{"compound": "Na2Li4AsSb", "space_group": "Pmm2", "method": "r²SCAN", "electron effective mass [m0]": 0.37}
{"compound": "SrMg4S3O2", "space_group": "Cm", "method": "r²SCAN", "electron effective mass [m0]": 0.32}
{"compound": "Ba3AsBr3", "space_group": "Pm-3m", "method": "optB88-vdW", "electron effective mass [m0]": 0.36}
{"compound": "CsLaSSe", "space_group": "R3m", "method": "HSE", "electron effective mass [m0]": 0.53}
{"compound": "AsSeI", "space_group": "P3m1", "method": "LDA", "remark": "doubtful", "electron effective mass [m0]": 0.22}
{"compound": "Mg4SiGeO8", "space_group": "I-4", "method": "r²SCAN", "electron effective mass [m0]": 0.40}
{"compound": "ordered Sn0.125Si0.875C", "space_group": "P-4m2", "method": "TASK", "remark": "doubtful", "electron effective mass [m0]": 0.34}
{"compound": "Ag2ZnI4", "space_group": "I-4", "method": "r2SCAN+SOC", "electron effective mass [m0]": 0.25}
{"compound": "Sr2ScSbO6", "space_group": "I4/m", "method": "TASK", "electron effective mass [m0]": 0.56}
{"compound": "GaSc2Al2N5", "space_group": "C2", "method": "optPBE-vdW", "electron effective mass [m0]": 1.28}
{"compound": "NaAlPb2O6", "space_group": "R3", "method": "r²SCAN", "electron effective mass [m0]": 0.28}
{"compound": "BeHg3S4", "space_group": "I-42m", "method": "GGA-PBEsol", "electron effective mass [m0]": 0.07}